First-principles data

the gas-phase reaction Ta(N(CH3)2)5 + SiH3OH → Ta(N(CH3)2)4(OSiH3) + HN(CH3)2, second reactant: a molecular model of a lone silanol, in its smallest model; surface modeled: silica by ωB97X-D3(BJ) → interatomic distance R(Ta-O) of the newly created bond in the first product 2.01 Å, Mayer bond order of the new Ta-O bond in the first product 0.80, Hirshfeld charge of Ta in the first product 0.76 e, new H–N bond length in the second product 1.01 Å, BO_Mayer(H–N) of the new bond in product 2 0.98